Calculated properties

crystal; space group; case; method; result; lab value
VNb2ZrN4; P2/m, monoclinic; AFM, alternating (001) planes; r²SCAN; "density 7.408 g/cm³; mean distance to the nearest neighbour 2.186 Å"; -
AlFeNi2; Fm-3m, cubic; -; GGA-PBEsol; "density 7.262 g/cm³; mean distance to the nearest neighbour 2.459 Å; lattice constant a 5.679 Å; mean distance from the Ni site to its 8 nearest neighbours 2.459 Å"; -
InNi2Pd; I-4m2, tetragonal; -; r²SCAN; "density 10.14 g/cm³; mean distance to the nearest neighbour 2.676 Å; lattice constant a 3.879 Å; lattice constant c 7.373 Å; mean distance from the Pd site to its 12 nearest neighbours 2.698 Å"; -
Rh; Fm-3m; -; GGA-PBEsol; "density 12.66 g/cm³; mean distance to the nearest neighbour 2.672 Å; lattice constant a 3.779 Å; mean distance from the Rh site to its 12 nearest neighbours 2.672 Å"; density 12.41 g/cm³ (at STP), a = 3.78 Å (fcc)
Pt2Zr2Se5Te3; P3m1, trigonal; -; rev-vdW-DF2; "density 7.532 g/cm³; mean distance to the nearest neighbour 2.673 Å; lattice constant a 3.866 Å; lattice constant c 23.00 Å; mean distance from the Zr site to its 6 nearest neighbours 2.764 Å"; -
C3H3FN2O3; P21/m, monoclinic; -; r2SCAN+D3(BJ); "density 1.764 g/cm³; mean distance to the nearest neighbour 1.226 Å; lattice constant a 6.412 Å; lattice constant b 5.967 Å; lattice constant c 6.653 Å; β of the conventional cell 97.45 °"; -
PdW4; Fmmm, orthorhombic; -; r²SCAN; "density 17.79 g/cm³; mean distance to the nearest neighbour 2.724 Å; lattice constant a 3.216 Å; lattice constant b 4.401 Å; lattice constant c 22.20 Å; mean distance from the W site to its 14 nearest neighbours 2.917 Å"; -
V2TaS4Se2; P3m1, trigonal; -; rev-vdW-DF2; "density 5.459 g/cm³; mean distance to the nearest neighbour 2.446 Å; lattice constant a 3.268 Å; lattice constant c 18.71 Å; mean distance from the V site to its 6 nearest neighbours 2.383 Å"; -
CSi3; P-4m2, tetragonal; -; r²SCAN; "density 2.722 g/cm³; mean distance to the nearest neighbour 2.061 Å; lattice constant a 3.427 Å; lattice constant c 4.999 Å; mean distance from the C site to its 4 nearest neighbours 1.992 Å"; -
Ti2IrPtNi2Ga2; P-4m2; -; r²SCAN; "density 11.18 g/cm³; mean distance to the nearest neighbour 2.611 Å; lattice constant a 4.371 Å; lattice constant c 5.751 Å; mean distance from the Ga site to its 8 nearest neighbours 2.616 Å"; -
BaYGe2; Cmcm; -; GGA-PBEsol; "density 5.764 g/cm³; mean distance to the nearest neighbour 2.874 Å; lattice constant a 4.379 Å; lattice constant b 14.95 Å; lattice constant c 6.539 Å; mean distance from the Y site to its 8 nearest neighbours 3.077 Å"; -
Zn2Sn2SeTe3; P3m1, trigonal; -; r²SCAN; "density 4.936 g/cm³; mean distance to the nearest neighbour 2.699 Å; lattice constant a 4.269 Å; lattice constant c 17.69 Å; mean distance from the Sn site to its 3 nearest neighbours 2.899 Å"; -